Task: estimate the r2SCAN+D3(BJ)-ATM result for SiSSe [P3m1] (remark: without LO-TO splitting).
Answer: highest phonon wavenumber at q = 0 (without LO–TO splitting) 524 cm-1